| formula | symmetry | system | functional | remark | result |
|---|---|---|---|---|---|
| WCoRh7 | No. 42 | - | MACE-MPA-0 (machine-learned potential) | - | Voigt–Reuss–Hill shear modulus 143.0 GPa; E_VRH 364.4 GPa; maximum phonon frequency at Γ (simulation cell) 223.7 cm⁻¹; Poisson's ratio ν_H in the Hill approximation 0.274; longitudinal wave speed c_L in a polycrystal 6.034 km s⁻¹; S-wave velocity of the polycrystalline material 3.366 km s⁻¹ |
| Sc2In3GaN6 | No. 12 | - | DFT-r2SCAN | - | unit-cell edge length a 10.11 Å; unit cell dimension b 4.557 Å; c lattice constant 6.432 Å |
| K4Ta3NbO12 | Im-3m | neutral O interstitial, 40-atom cell, from the pure elements | r2SCAN+D3(BJ) | doubtful: it includes the strain energy of another functional's geometry | formation energy 1.87 eV |
| HgVO3 | No. 2 | 2D sheet, layer count 1 | r2SCAN+rVV10 | - | CBM depth below vacuum 5.45 eV |
| BaAgAsTe3 | No. 11 | (110)-oriented surface, 3.9 Å thick film | rev-vdW-DF2 | - | E_vac − E_VBM 4.80 eV |
| Ti6TaAlC4 | No. 187 | neutral titanium antisite on the tantalum site, 48 atoms per supercell | vdW-DF-C09 | - | density of electronic states g(E) within roughly 0.4 eV on either side of the Fermi level 0.476 states/eV per atom |
| Ca5InGa2 | No. 69 | neutral indium antisite on the calcium site (14-fold site), 32-atom supercell, elemental reference states | r2SCAN+SOC | doubtful: it includes the strain energy of another functional's geometry | formation energy -0.21 eV |
| FePt2Ni | No. 123 | ruthenium dopant on a platinum site, 1 out of 16 | DFT-PBEsol | - | unit-cell edge length a 3.811 Å; c lattice constant 3.620 Å; mean dopant–neighbour distance over the 12 closest atoms 2.628 Å; ΔV_atom/V_atom -0.406 % |
| V5Se4 | No. 87 | copper dopant on a vanadium site (7-fold site), 1 out of 15 | PET-MAD-S 1.6 (machine-learned potential) | - | substitution energy E_sub 0.79 eV |
| La2Pd3Zn4Al | No. 115 | - | DFT-r2SCAN | - | density of electronic states g(E) within roughly 0.4 eV on either side of the Fermi level 0.529 states/eV per atom |
| SrAl | - | (10-10) film, about 12 Å thick, with In for the outermost Al | DFT-HSE06 | - | calculated bandgap energy 0.00 eV |
| CaPdAl6 | P4/mmm | Cu substituting for Pd, 1 in 4 | DFT-HSE06 | - | density of electronic states g(E) within roughly 0.4 eV on either side of the Fermi level 0.237 states/eV per atom |